DFT results

Formula; Symmetry; Functional; Computed energy band gap [eV]
K8Sb2Se; No. 71; DFT-r2SCAN; 0.92
K6Na2MnMo6O24·12H2O; No. 166; r²SCAN+U+rVV10; 2.81
BaAlGe5O2N7; No. 1; DFT-HSE06; 4.02
AgZn2GaSe4; No. 121; DFT-HSE06; 1.77